Calculated properties

Q: What does r2SCAN+rVV10 give for the (001) surface of NbVO5 in P21/m?
A: The ionization potential is 8.98 eV.

Task: estimate the DFT (r2SCAN) result for CsGe(1 0 0) in P-43n, cubic.
Answer: ionization potential 2.44 eV

Task: estimate the DFT (r2SCAN) result for LuCoO3 perovskite(1 2 1) (no spin).
Answer: ionization potential 5.68 eV

Task: estimate the DFT (r2SCAN) result for ScInAl2O6(01-13) in P-3m1, trigonal.
Answer: ionization potential 6.78 eV

Task: estimate the DFT (r2SCAN) result for LiGdMo2O8(1 0 0) in P2/c, monoclinic.
Answer: ionization potential 7.53 eV

Task: estimate the DFT (r2SCAN) result for the (11-20) surface of LiPb3SiSe4Br3 in P3m1.
Answer: ionization potential 5.80 eV

Q: What does r2SCAN+D4 give for W6PoSe5S6(0 0 1) in C2/m, monoclinic?
A: The ionization potential is 4.73 eV.

Q: What does r2SCAN+rVV10 give for the (010) surface of H4Si2C2OF2 in Imm2?
A: The ionization potential is 5.81 eV.

Q: What does DFT (r2SCAN) give for the (121) surface of Ca2GeS4 in Pnma?
A: The ionization potential is 5.61 eV.

Task: estimate the r2SCAN+U result for Ac2FeAlO6(10-14) in R-3, rhombohedral.
Answer: ionization potential 5.86 eV

Task: estimate the r2SCAN+D4 result for Te3S2O15(1 0 0) in C2/c, monoclinic.
Answer: ionization potential 9.69 eV

Task: estimate the DFT (r2SCAN) result for low-temperature monoclinic BiPO4(1 1 0).
Answer: ionization potential 7.55 eV

Q: What does r2SCAN+rVV10 give for In3GaO6(1 1 1) in Ia-3, cubic?
A: The ionization potential is 6.43 eV.

Task: estimate the r2SCAN+rVV10 result for the (010) surface of PaOI3 in Cmcm.
Answer: ionization potential 6.48 eV

Task: estimate the DFT (r2SCAN) result for the (100) surface of TlUVO6 in P21/c.
Answer: ionization potential 6.80 eV

Experimentally, PbS (Fm-3m) has an ionisation energy of 5 eV (photoemission threshold).
Q: What does r2SCAN+rVV10 give for PbS(0 1 0) in Cmcm, orthorhombic?
A: The ionization potential is 4.57 eV.